Computed values

Calculations on AgHg2InS4 in I-4 with r2SCAN+rVV10 yield a volumetric mass density of 6.27 g/cm3, a decomposition energy ΔE_d (compound minus competing phases) of 25 meV/atom and an atomisation energy per atom of 2.82 eV per atom.